Simulation summary

Ge3 N4 O2 Ti1 [P1] | AM05 (remark: doubtful) | mean electron mass: 3.71 electron masses
Au1 Cu1 Na6 O4 [Cmmm] | GGA-PBE | mean electron mass: 1.05 electron masses